DFT results

When gaseous Mo(acac) (name: (acetylacetonato)molybdenum) is calculated with ωB97X-D3(BJ) (remark: a ground state's spin is unsure), the net atomic charge of molybdenum in the Hirshfeld scheme is 0.22 e, the Hirshfeld fragment charge q(acac) is -0.22 e, the Hirshfeld atomic spin population of molybdenum is 4.73 and the Hirshfeld spin population on the acetylacetonato ligand is 0.27.